Calculated properties

[GGA-PBEsol] intermetallic Fe₄CoNi₃ [P4mm] (remark: doubtful): electronic density of states near the Fermi level (within about 0.2 eV) = 1.021 states/eV per atom, DOS spin polarization near EF = -41.27 %
[GGA-PBEsol] RhIn [C2/m]: electronic density of states near the Fermi level (within about 0.2 eV) = 0.568 states/eV per atom, Fermi velocity averaged over the Fermi surface = 4.798 10⁵ m/s
[LDA+SOC] intermetallic Co₂Pt₇ [P3̄1m]: electronic density of states near the Fermi level (within about 0.2 eV) = 1.246 states/eV per atom, maximum site-projected spin moment = 1.886 μ_B, magnitude of the largest atomic orbital magnetic moment = 0.102 μ_B
[r²SCAN] intermetallic TaTiCo₄Mo₂ [P4̄m2]: electronic density of states near the Fermi level (within about 0.2 eV) = 0.985 states/eV per atom
[GGA-PBEsol] intermetallic Fe₃Co₂Al₃ [R3m], at 12 GPa: electronic density of states near the Fermi level (within about 0.2 eV) = 0.614 states/eV per atom, DOS spin polarization near EF = 44.88 %, maximum site-projected spin moment = 2.303 μ_B
[r²SCAN] As₄Te₃ [R3̄m], +1.6% biaxial strain in the (0001) plane: electronic density of states near the Fermi level (within about 0.2 eV) = 0.066 states/eV per atom, strain energy = 3.576 meV/atom, mean in-plane stress (negative in compression) = 1.360 GPa
[WC] HfTaWN₃ (hafnium tantalum tungsten nitride) [P3m1]: electronic density of states near the Fermi level (within about 0.2 eV) = 0.392 states/eV per atom
[r²SCAN+SOC] Mg₂TaPt₄Si₃ (magnesium tantalum platinum silicide) [P4̄m2] (remark: doubtful): electronic density of states near the Fermi level (within about 0.2 eV) = 0.329 states/eV per atom
[MN12-L] intermetallic Ti₂TaMn₃ [P4/mmm]: electronic density of states near the Fermi level (within about 0.2 eV) = 0.932 states/eV per atom
[rev-vdW-DF2] intermetallic Ba₂InBi₅ [I4mm], -3.6% uniaxial strain along [110], other dimensions held: electronic density of states near the Fermi level (within about 0.2 eV) = 0.537 states/eV per atom
[GGA-PBEsol] intermetallic Co₂Ag₃Al₃ [P4/mmm], at 7.5 GPa: electronic density of states near the Fermi level (within about 0.2 eV) = 0.458 states/eV per atom, DOS spin polarization near EF = 6.94 %, maximum site-projected spin moment = 0.427 μ_B, magnetocrystalline anisotropy per atom (positive favours an easy axis over an easy plane) = -0.001 meV/atom, MCA energy density (+ easy axis, − easy plane) = -0.017 MJ/m³, orbital moment of the most magnetic element = 0.020 μ_B
[GGA-PBEsol] intermetallic MgYNi₄ [F4̄3m], +2% uniaxial strain along [110]: electronic density of states near the Fermi level (within about 0.2 eV) = 0.864 states/eV per atom, strain energy = 2.658 meV/atom, applied uniaxial stress (σ > 0 for tension) = 3.202 GPa
[HLE17] intermetallic CrCo₈ [I4/mmm]: electronic density of states near the Fermi level (within about 0.2 eV) = 0.725 states/eV per atom, DOS spin polarization near EF = -34.39 %, maximum site-projected spin moment = 3.256 μ_B
[GGA-PBEsol] intermetallic NbW₅Mo [Fmm2], +1% biaxial strain in the (010) plane: electronic density of states near the Fermi level (within about 0.2 eV) = 0.438 states/eV per atom, strain energy = 5.011 meV/atom, mean in-plane stress (negative in compression) = 4.947 GPa
[r²SCAN] Ti₂CoSb (titanium cobalt antimonide) [P2₁/m], on the lattice of Zr2CoSb: electronic density of states near the Fermi level (within about 0.2 eV) = 0.762 states/eV per atom, modulus of rigidity (Hill average) = 35.24 GPa, E_VRH = 85.48 GPa, Poisson's ratio (Hill) = 0.213, vL (polycrystal) = 4.081 km/s, transverse sound velocity vt of the polycrystalline aggregate = 2.465 km/s
[HSE06] intermetallic HfLi₄Zn [F4̄3m]: electronic density of states near the Fermi level (within about 0.2 eV) = 0.246 states/eV per atom
[r²SCAN+SOC] intermetallic MnIn₂ [P4/mmm]: electronic density of states near the Fermi level (within about 0.2 eV) = 0.514 states/eV per atom, maximum site-projected spin moment = 3.659 μ_B, magnitude of the largest atomic orbital magnetic moment = 0.012 μ_B
[rev-vdW-DF2] V₃Se₂Te₄ [P3m1], no spin: electronic density of states near the Fermi level (within about 0.2 eV) = 1.214 states/eV per atom, energy relative to the ferromagnetically initialized configuration = 40.48 meV per V atom
[TPSS] CsReCl₆ (cesium rhenium chloride) [R3̄m], at 3 GPa: electronic density of states near the Fermi level (within about 0.2 eV) = 0.523 states/eV per atom, DOS spin polarization near EF = 99.73 %, maximum site-projected spin moment = 1.530 μ_B
[r²SCAN] Pt₇Ge (platinum germanide) [Fm3̄m], -1% uniaxial strain along [110]: electronic density of states near the Fermi level (within about 0.2 eV) = 1.044 states/eV per atom, strain energy = 0.646 meV/atom, applied uniaxial stress (σ > 0 for tension) = -1.590 GPa
[HSE06] ScIrCoB₂ (scandium iridium cobalt boride) [I4̄m2]: electronic density of states near the Fermi level (within about 0.2 eV) = 0.285 states/eV per atom, modulus of rigidity (Hill average) = 134.2 GPa, E_VRH = 328.1 GPa, elastic stiffness coefficient c11 = 391.5 GPa, elastic stiffness coefficient c12 = 147.9 GPa, elastic stiffness coefficient c13 = 110.9 GPa
[LDA] intermetallic Nb₃Ni₂ [P6₃/mmc]: electronic density of states near the Fermi level (within about 0.2 eV) = 1.242 states/eV per atom
[v2-sregTM] intermetallic Fe₃Cd [Pm3̄n]: electronic density of states near the Fermi level (within about 0.2 eV) = 0.973 states/eV per atom, DOS spin polarization near EF = -65.59 %, maximum site-projected spin moment = 2.672 μ_B
[r²SCAN] W₂HfS₅Te [P3m1]: electronic density of states near the Fermi level (within about 0.2 eV) = 0.154 states/eV per atom
[r²SCAN] Cu₂GeSTe₂ [Imm2]: electronic density of states near the Fermi level (within about 0.2 eV) = 0.256 states/eV per atom
[OFR2] intermetallic Nb₃Ru₄Ti [I4/mmm]: electronic density of states near the Fermi level (within about 0.2 eV) = 0.914 states/eV per atom
[r²SCAN] La₂FeNiO₆ (lanthanum iron nickel oxide) [R3̄] (remark: doubtful: the run may have ended in a false, metastable or unconverged electronic or spin state): electronic density of states near the Fermi level (within about 0.2 eV) = 0.471 states/eV per atom, DOS spin polarization near EF = -99.88 %, maximum site-projected spin moment = 2.103 μ_B
[GGA-PBEsol] intermetallic ZrMn₄In [F4̄3m], spins tetrahedral: electronic density of states near the Fermi level (within about 0.2 eV) = 1.402 states/eV per atom, maximum site-projected spin moment = 0.693 μ_B, relative total energy (ferromagnetic start = 0) = 4.956 meV per Mn atom
[LDA (VWN)] intermetallic RuPd₃ [Pm3̄m]: electronic density of states near the Fermi level (within about 0.2 eV) = 1.588 states/eV per atom
[GGA-PBEsol] InBiS₂ (indium bismuth sulfide) [R3̄m], +2.4% biaxial strain in the (0001) plane, other dimensions held: electronic density of states near the Fermi level (within about 0.2 eV) = 0.150 states/eV per atom, Fermi velocity averaged over the Fermi surface = 10.71 10⁵ m/s, strain energy = 10.02 meV/atom, mean in-plane stress (negative in compression) = 2.751 GPa
[HSE06] La₄As₂SbBi [P2/m], +2.4% uniaxial strain along [100], other dimensions held: electronic density of states near the Fermi level (within about 0.2 eV) = 0.055 states/eV per atom
[GGA-PBEsol] intermetallic LaCoAlGa [Cmc2₁]: electronic density of states near the Fermi level (within about 0.2 eV) = 0.442 states/eV per atom